Calculated properties

α-cristobalite SiO2 (101) with a trimethylsiloxy grafting density of 2.4 nm⁻² and a surface OH density of 2.4 nm⁻², O atom (in a molecule with no bond to the surface; bonded to C and Si; one of 4 alike) of intact adsorbed Si(OEt)4, coverage = 0.61/nm2 / r²SCAN on r²SCAN+rVV10 geometries (remark: one of several forms of this termination) / Q_Bader of O (ground state) -1.40 e / Bader charge of O with the core hole (hole charge included) -0.79 e / extra electrons in the adsorbate's Bader volumes with the core hole relative to the ground state (overestimate of charge transfer) 0.06 / initial-state O 1s CLS range over like atoms (max − min) 0.31 eV
molybdenite (molybdenum disulphide) (space group No. 194), C_Mo center / HSE06 (remark: a charge may not be stable) / E_CBM - E(-1/-2) 0.18 eV
iridium (Ir) (space group No. 225), randomly distributed Sn_Ir substitutional defects, concentration of 2.9 per 100 host sites, no thermal vibrations, isotropic average / LDA + Kubo-Greenwood on PBEsol geometries / ρ0 12.4 μΩ-cm / specific residual resistivity of the defects ρ0/c 4.3 μΩ cm per % of sites
an extra Mn atom in amorphous HfSiO4, charge +2, mean over cells / r²SCAN (remark: a learned potential made the glass) / q_Bader(Mn) at the starting point of migration 1.55 e / total magnetic moment in the initial state of migration 5 Bohr magnetons / shortest interatomic distance to Mn in the initial state of migration 2.07 angstrom / strain energy of the glass in the initial state of migration 2.11 eV
the third transition state in the aqueous cleavage of the Ge-Ge bond of GeH2(GeH3)-GeH3 (a cluster model of germanium) by F⁻, 4 further explicit waters, etchant at 1 mol/L, direct path with no adduct; at this point: H transfer / B3LYP-D4/C-PCM / Ge-Ge bond distance (bond to the leaving group) 4.391 angstrom / imaginary frequency (absolute value) 1391 cm⁻¹
Si(110)/SiO2/HfO2 stack, Hf atom (bonded to 5 O at 2.00 to 2.18 Å and 1 H at 2.04 Å; bonded to the added H; 4.0 Å into the amorphous HfO2 from the SiO2/HfO2 interface nearest the channel's lower face) at interstitial H (charge -1; 3.7 Å into the amorphous HfO2 from the SiO2/HfO2 interface nearest the channel's lower face) in a stack / HSE06 (remark: one small model of the interface; includes a wider rearrangement of the stack) / ground-state Hf partial charge from intrinsic atomic orbitals 1.50 e
amorphous In-Ga-Zn oxide (In:Ga:Zn = 1:1:2), Zn atom (bonded to 4 O; 3.62 Å from the defect) at an O vacancy (charge +2; the missing O was bonded to 2 Ga and 1 Zn; nearest metals Zn at 2.6 Å, Ga at 2.9 Å, Ga at 3.0 Å, Zn at 3.1 Å and Zn at 3.2 Å) / r²SCAN (remark: not checked against measurements; a learned potential made the glass; includes a lasting rearrangement of the glass; without the cell's charged background, about 0.2 eV higher per unit of positive charge; with the core hole its sign may differ) / Zn 1s binding energy shift in the initial-state approximation, relative to the Zn mean in the pristine film 0.20 eV / Zn 1s BE shift (initial state only, same atom, defective minus pristine) 0.41 eV
solid In(C8H13O3)3 (C8H13O3 has SMILES CC([O-])=CC(=O)OC(C)(C)C), molecular solid in P21/c, primitive cell of 4 formula units, assumed to pack like the corresponding iron compound / rev-vdW-DF2 / crystal density 1.436 g/cc / lattice constant along the unique axis 15.992 angstrom
titanium disilicide (TiSi2) (space group No. 63), C49 structure, axes a < c < b, uniaxial tension along [010], other stresses relaxed / r²SCAN / transverse strain along [100] at 1% tensile strain -0.2 % / transverse strain along [100] at 2.5% tensile strain -0.4 % / transverse strain along [100] at 5% tensile strain -0.8 % / transverse strain along [100] at 7.5% tensile strain -1.2 % / transverse strain along [100] at 10% tensile strain -1.7 % / transverse strain along [100] at 12.5% tensile strain -2.0 %
reaction Pt(CH3)2(cod)(g) + 10 HCOOH(g) → Pt(s) + 20 CO(g) + 19 H2(g), cod: 1,5-cyclooctadiene / ωB97M-V with measured sublimation enthalpies (remark: this method missed its lab check) / heat of reaction at 298 K (ΔH) 15.73 eV
diniobium nitride (Nb2N) (space group No. 162), zirconium diffusing by the vacancy mechanism, occupying the Nb lattice site, associated with a missing Nb atom / optB86b-vdW on r²SCAN geometries (remark: not checked against measurements) / solute–vacancy binding energy (positive = attractive) 0.02 eV
Cl on O's site in amorphous In-Ga-Zn oxide (In:Ga:Zn = 2:3:1) / HISS (remark: a learned potential made the glass; not checked against measurements; the sites that gave a value needn't be typical) / standard deviation over sites of the reaction energy for filling the O vacancy from ½Cl2 (charge 0 when empty, +1 when filled, Fermi level at the CBM) 0.69 eV / standard deviation over sites of the reaction energy for filling the O vacancy from ½Cl2 (charge +2 when empty, +1 when filled, Fermi level at the CBM) 0.60 eV
nitrided SiO2 on the polar faces of 4H-SiC, Si atom (bonded to 1 H at 1.47 Å, 2 O at 1.63 to 1.64 Å and 1 N at 1.72 Å; bonded to the added H; 1.8 Å into the amorphous SiO2 from the interface at the Si face (0001) of 4H-SiC) at an O vacancy with added H (charge -1; 1.6 Å into the amorphous SiO2 from the interface at the Si face (0001) of 4H-SiC) in a stack / PBEsol ΔSCF on HSE06 geometries (remark: atoms' shifts narrowly missed their lab check; one small model of the interface; a lower structure may be missing; the frozen core made Si's shifts 12% too large in test molecules) / Si 2p binding energy shift with respect to the same atom without the defect -1.01 eV / initial-state part of the defect-induced Si 2p BE shift (same atom, with vs. without the defect) -0.91 eV / Si 2p ΔBE, final-state part (with defect minus without, same atom) -0.10 eV
a-InGaZnO4 with 6.9 surface OH sites per nm², band of the O-H stretch of hydrogen-bonded OH bonded to Si (one mode per cell) at the reacting site after the step O-SiH2(NEt2)* + H2O → O-SiH2(OH)* + HNEt2 (earlier: SiH2(NEt2)2 binds at O-H and loses NEt2 as HNEt2), slab model with a cell area of 1.2 nm² / rev-vdW-DF2 (remark: such values missed their lab check in r2SCAN+rVV10; one small patch, and a learned potential made the glass; the product may have lower forms) / harmonic vibrational frequency 2950 cm⁻¹
the gas-phase ion-pair formation e⁻ + Ni(OH)(dmamp) → Ni(OH)⁻ + dmamp⁺ (rearranged) + e⁻, dmamp: 1-dimethylamino-2-methyl-2-propoxo / ωB97M-V//ωB97X-D3(BJ) (remark: not checked against measurements; a ground state's spin is unsure) / thermochemical onset at 0 K 8.11 eV
interstitial H near the Al2O3/Ge(001) interface, 0.7 Å into the amorphous Al2O3 from interface 1, the upper (001) face of Ge against Al2O3, bonded to 1 O at charge +1, bonded to 1 O at charge -1, Fermi level at the VBM of Ge, against H2 molecules / HSE06 (remark: one site in one model; includes a wider rearrangement of the stack; the H stays a proton, with its electrons on the stack's own atoms; its depth differs with its charge; not checked against measurements) / defect formation energy E_f for q = -1 -0.92 eV
second saddle point along the reaction path for Si–O bond rupture by H3PO4 in water-solvated SiF3-OSi(OH)3 (cluster model for SiO2), 2 further explicit waters, etchant at 1 mol/L, associative path; at this point: Si-O forms / B3LYP-D4/C-PCM / Si–O distance to the leaving group 1.687 angstrom / imaginary frequency (absolute value) 58 cm⁻¹ / length of the forming Si–O bond 2.714 angstrom / angle of the bond being formed to the leaving-group bond 75 degrees
α-Al2O3 (space group R-3c), Si on Al's site next to Zr on Al's site, charge +1, spin 1/2, about C1 symmetry, nucleus: Zr with 6 O at 1.99 to 2.19 Å, part of the defect and with the most spin / HSE06 (remark: hardly checked against measurements for such a metal; this charge is never the stable one; the orbital term is left out, and may be large; the isotropic part lacks core polarization) / ⁹¹Zr dipolar hyperfine term T (A∥ = a_iso + 2T) 26.8 MHz
single Pd adatom at an A step (with a square microfacet) of Hf(0001) / r²SCAN+rVV10 (remark: this method missed its lab check on barriers; the slab's magnetism may be an artefact) / Ea for hopping on the upper terrace 0.309 eV / barrier to adatom hopping along the ascending step edge, on the lower terrace side 0.548 eV / barrier for adatom descent by rolling over the step edge, from the upper-edge site 1.244 eV / Ehrlich–Schwöbel barrier via hopping (saddle-point energy at the step minus that on the terrace) 0.929 eV / Ea for step descent by exchange (initial state at the upper step edge) 1.043 eV / EES (exchange), descent saddle relative to terrace saddle 0.727 eV
Ge(100)-(2×1) with each dimer capped by two Cl, one per atom, plus 12.5 adsorbed O per nm², reaction O(g) → O(surface), in-plane supercell area: 1.28 nm2 / HSE06//r²SCAN+rVV10 (remark: r2SCAN+rVV10 missed its lab check on metals; a rebuilt layer, which a real surface needn't reach) / average ΔE of reaction over the coverage range from zero to the present coverage -5.10 eV
gaseous SeCl(NHtBu), name: (tert-butylamido)chloroselenium / binary-encounter-Bethe (BEB) theory on G0W0 levels//ωB97X-D3(BJ) (remark: this method missed its lab check) / maximum total electron-impact ionization cross section 21.9 Å²
hydroxylated m-HfO2(-111) with 2.3 terminal and 2.3 bridging OH groups per nm², band of the torsion of OH bonded to Hf (mixed with the motion of the slab's own bonds; one mode per cell) at the reacting site before the step O-H* + TiCl4 → O-TiCl3* + HCl, slab model with a cell area of 1.3 nm² / r²SCAN+rVV10 (remark: not checked against measurements; less sure, as it couples to atoms that were held) / infrared intensity I⊥ (per cell, field perpendicular to the surface plane) 22 km/mol
clean Mo(110), surface Mo atom (bonded to 10 Mo, and to 2 C and Co of the adsorbate; 0.2 Å above the adsorbate-free surface's top heavy atom; one of 3 alike) beside intact adsorbed CoCp2, coverage = 0.89/nm2 / RPBE ΔSCF on r²SCAN+rVV10 geometries (remark: its lab check passed, but had no case like this; partly dissociated, with a bond stretched by over 18%) / binding energy of the Mo 3d5/2 photoemission line (zero at the Fermi level, calibrated using one measured line) 227.78 eV / Mo 3d5/2 relative binding energy (substrate line set to zero) -0.11 eV
Si(110) surface with all other sites capped by H, band of the bend of SiH bonded to Ge and two Si (2 modes per cell) at the reacting site after the step BH3(g) → BH2* + H* (at two bonded surface atoms (bare Ge and bare Ge)), slab model with a cell area of 1.3 nm² / rev-vdW-DF2 (remark: not checked against measurements; the product may have lower forms) / infrared intensity I⊥ (per cell, field perpendicular to the surface plane) 1.6 km/mol
Si (Fd-3m) with Ti on 1.56% of the Si sites (7.7×10²⁰ cm⁻³), periodic array of neutral dopants, at the undoped r2SCAN lattice, no spin-orbit coupling / r²SCAN (remark: not checked against measurements) / change in energy on doping of the lowest level arising from the conduction band edge splitting -0.120 eV / spectral weight carried by the lowest level arising from the conduction-band-edge splitting 60 % / shift of the second-lowest split CBM level upon doping 0.178 eV / spectral weight of the second-lowest sublevel of the split CBM 16 % / shift of the third-lowest component of the split CBM relative to the undoped CBM 0.339 eV / SW of the third-lowest conduction-band-edge sublevel 12 %
GaAlAs2 (P-4m2) at a substitutional Be doping level of 1.4×10²¹/cm³ (12.5% of Ga positions), ordered alloy, neutral dopants in a periodic supercell, undoped r2SCAN lattice parameters, without SOC / TASK on r²SCAN geometries (remark: not checked against measurements) / cell volume times rms matrix element of the dopant potential between valence states separated by 0.78 Å⁻¹ and lying 0.23 eV from the band edge 23 eV Å³
initially bare Ru(0001), then modified (added Br: 1.3 per nm²), recoil ejection of Br from the surface, kick along the outward normal to the Br atom, which has 3 Br-Ru bonds to the surface and is outermost, 0.76 nm² cell at 0 K / r²SCAN+rVV10 on r²SCAN geometries (remark: the same calculation in r2SCAN missed its lab check on differences between elements' cohesive energies) / single-point removal energy of neutral Br with no geometry optimization 3.94 eV
interstitial H in amorphous In-Ga-Zn-O with an In:Ga:Zn atomic ratio of 1:3:6, sample average / HISS + transition-state theory with r²SCAN prefactors (remark: a learned potential made the glass; the activation energy is too high, to judge by measurements) / log₁₀ Dq (cm² s⁻¹), q = +1, at 100 °C -17.9
reaction Rh(acac)(CO)2* → Rh(CH3C(O)CHC(CH2)O)(CO)2* + H* on Rh(100), acac: acetylacetonate / optB88-vdW//rev-vdW-DF2 (remark: this method puts whole depositions too far uphill) / reaction energy E_rxn, non-interacting separate adsorbates -0.08 eV
wurtzite aluminum nitride, Ge_Al-Si_Al complex, charge -1, spin 1/2, about Cs symmetry, nucleus: Al with 4 N at 1.87 to 1.90 Å, 5.12 Å from the atom with the most spin, mean of 2 alike / PBEsol on HSE06 geometries (remark: this charge is never the stable one; the isotropic part lacks core polarization) / isotropic ²⁷Al HFCC 20.3 MHz / ²⁷Al anisotropic hyperfine constant b (A∥ = a + 2b) 1.06 MHz
polar Pca2₁ phase of HfO2 with 3.12 cat.% Y and 3.12 cat.% P, unstressed, one Hf30YPO64 SQS, uniform polarization inversion, polar → tetragonal → reversed polar / r²SCAN (remark: not checked against measurements) / energy of the polarization-reversed state with respect to the starting state, for a fixed dopant arrangement 6.5 meV per formula unit / switched charge density along c divided by two (Ps) 44.7 μC cm⁻²
sinoite (disilicon dinitride oxide), C_N-N_O complex, charge +1, spin 1/2, about C1 symmetry, nucleus: Si with 4 N at 1.69 to 1.87 Å, 1.87 Å from the atom with the most spin / r²SCAN on HSE06 geometries / Voronoi atomic spin population ρ 0.002 electrons